Calculated properties

gas-phase dissociative electron attachment e⁻ + Sc(iPr)Cl2 → Sc(iPr)Cl⁻ (rearranged) + Cl by PBE0-D3(BJ)//ωB97X-D3(BJ) (remark: not checked against measurements) => thermochemical threshold at 0 K 4.44 eV
CO on CO-precovered Ir(211) (precoverage 7.3 nm⁻²), surface cell area 1.09 nm² by rev-vdW-DF2 (remark: the layer rearranges into a higher form than its reference, and a lower one may exist; the layer has a lower arrangement that the search missed) => Bader charge on the adsorbate (net) -0.24 e, change in work function due to adsorption 0.11 eV, maximum harmonic vibrational wavenumber of the adsorbate 1821 cm^-1
SiGe (F-43m) with Mn on 3.12% of the Ge sites (7.3×10²⁰ cm⁻³), ordered alloy, periodic array of neutral dopants, at the undoped r2SCAN lattice, no spin-orbit coupling by DFT-r2SCAN (remark: not checked against measurements; its carriers are neither clearly free nor bound; the valence band edge is ill-defined) => calculated mean energy of the majority-spin in-gap impurity band above the valence band maximum 0.32 eV, calculated low-energy edge of the spin-majority impurity band (IB) in the forbidden gap, measured from the VB top 0.08 eV, calculated energy from the top of the valence band to the top of the majority-spin impurity band within the bandgap 0.60 eV, occupancy of the majority-spin in-gap impurity band 5 %, weight of the majority-spin in-gap impurity states on the Mn site 24 %, combined contribution of the sites adjacent to the Mn dopant to the spin-majority defect band in the gap 22 %
the aqueous cleavage of the Al-As bond of Al(OH)2(H2O)-AsH2 (a cluster model of AlAs) by OH⁻, 3 further explicit waters, etchant at 1 mol/L, hydrolysis by PBE0-D3(BJ)/SMD//B3LYP-D4 (remark: this method missed its lab check; the change with temperature is unreliable; the metal has fewer neighbors than in many solids, so may react far more easily than its film; the metal may hold too few waters; ωB97M-V's barriers on metals are below measured ones) => log10(k$_{Eyring}$/s⁻¹) per bond at 80 °C with 1 mol/L etchant 9.2
α-cristobalite SiO2(101) with 4.9 single silanols per nm², band of the O-H stretch of hydrogen-bonded OH bonded to Si (one mode per cell) at the reacting site before the step O-MoCl4* + BEt3 → O-MoEtCl3* + BEt2Cl (earlier: MoCl5 binds at O-H and loses Cl as HCl), 1.6 nm² cell by DFT-PBEsol (remark: such values missed their lab check in r2SCAN+rVV10) => harmonic wavenumber 3425 cm^-1
Ge diffusion along the (10-12)[1-210] symmetric tilt grain boundary in hcp Ru by DFT-r2SCAN (remark: this method missed its lab check; may depend on the cell's width) => E$_{m}$ of the Ge interstitial/interstitialcy along [10$\bar{1}$$\bar{1}$] 2.37 eV
amorphous oxide of Ga and Zn in the atomic ratio 5:1, Ga atom (bonded to 4 O at 1.80 to 1.94 Å), melt-quench model no. 8, without defects by r2SCAN with semicore states (remark: such values missed their lab check; a learned potential made the glass) => nuclear quadrupole coupling constant C_Q of ⁷¹Ga 19.0 MHz
(0001)-oriented wurtzite AlN between short-circuited (110)-oriented WSi$_{2}$ electrodes, 8 cation planes thick, tetragonal WSi2 strained to fit the film, abrupt single-domain model, polarized from bottom to top, with one N moved from the film's outermost layer into the electrode at the bottom interface, one per 75 Å², neutral cell, planes counted from the interface that the polarization points away from by r2SCAN+rVV10 (remark: not checked against measurements; an electrode reconstructed) => band shift due to the defect at cation plane 1, relative to E$_{F}$ -0.19 eV, band shift due to the defect at cation plane 2, relative to E$_{F}$ -0.09 eV, band shift due to the defect at cation plane 3, relative to E$_{F}$ -0.07 eV, band shift due to the defect at cation plane 4, relative to E$_{F}$ -0.06 eV, band shift due to the defect at cation plane 5, relative to E$_{F}$ -0.05 eV, band shift due to the defect at cation plane 6, relative to E$_{F}$ -0.05 eV
reaction Ni(EtCp)2* + H* → Ni(EtCp)* + EtCpH* on Al-terminated NiAl(100), EtCpH: 1-ethylcyclopentadiene by RPBE//rev-vdW-DF2 (remark: this method puts whole depositions too far uphill) => energy of reaction with all species adsorbed separately -3.01 eV
adsorbate-free monoclinic HfO$_{2}$($\bar{1}$11) surface, ordered monolayer of the phosphonic acid C7H9O3P (R-PO(OH)2 → RPO3H* + H*, R = benzyl, H* on a surface anion), Γ = 2.29 molecules nm⁻², 1/cell by rev-vdW-DF2 (remark: this kind of calculation missed its lab check; such tilts were far too large; protons moved, so the layer isn't quite the equation's product) => chain tilt angle from the surface normal 88 degrees
non-crystalline In–Ga–Zn oxide with [In]:[Ga]:[Zn] = 1:2:1, O atom (bonded to 2 Ga and 1 Zn; 3.04 Å from the defect) at interstitial H (charge -1; as H on metal; nearest metals Ga at 1.6 Å, In at 2.1 Å, Zn at 2.9 Å, Zn at 3.4 Å and Zn at 3.4 Å) by LAK on r2SCAN geometries (remark: such values missed their lab check; a learned potential made the glass; usually not the lowest form at this charge; includes a lasting rearrangement of the glass) => ¹⁷O NMR quadrupolar coupling parameter C_Q 5.45 MHz
isolated Re adatom on F-covered Si(111) (F bound 1:1 to the top-layer Si atoms) by DFT-PBEsol (remark: the same calculation in r2SCAN+rVV10 missed its lab check on barriers; the adatom is metastable, as it's lower once it enters or rearranges the surface; it may sink or react before it hops; an idealized termination) => surface migration energy by the hopping mechanism, easiest direction 2.380 eV
A1 (fcc) Cu as an ideal crystal, stretched perpendicular to the (114) plane at 0 K, zero lateral and shear strain, smallest unit cell, which cannot slip, positive values tensile by DFT-PBEsol => normal stress under 33.75% tensile strain 24.9 GPa, normal stress under 34.5% tensile strain 24.9 GPa, normal stress under 36% tensile strain 24.9 GPa, normal stress under 39% tensile strain 24.7 GPa, normal stress under 42% tensile strain 24.5 GPa
SiO$_{2}$/4H-SiC structure with polar interfaces, C atom (bonded to 4 Si at 1.77 to 1.87 Å; 2.8 Å from the defect's centre; 1.6 Å into the 4H-SiC from the interface at the Si face (0001) of 4H-SiC) at interstitial H (charge +1; 1.1 Å into the amorphous SiO2 from the interface at the Si face (0001) of 4H-SiC) in a stack by DFT-HSE06 (remark: one small model of the interface) => IAO partial charge on C in the ground state -1.09 e
4H-CSi, Ti$_{\mathrm{Si}}$-H$_{\mathrm{i}}$, 4H polytype, charge 0, spin 1/2, on the quasi-cubic site of Si, about Cs symmetry, nucleus: Si with 4 C at 1.84 to 1.93 Å, 2.83 Å from the atom with the most spin by DFT-HSE06 (remark: this charge is never the stable one) => atomic spin population (Voronoi partitioning) 0.015 electrons, l = 0 projected spin population in the atom's PAW sphere 0.005 electrons, N$_{d}$↑ − N$_{d}$↓ in the atom's PAW sphere 0.006 electrons
ZrI$_{3}$* on Al-terminated D0₂₃ (tI16) ZrAl$_{3}$(110) by rev-vdW-DF2 => d(Zr_ads–Al_surf), shortest 2.80 Å, d(I_ads–Al_surf), shortest 2.84 Å, max. Zr-I bond length (adsorbate) 2.96 Å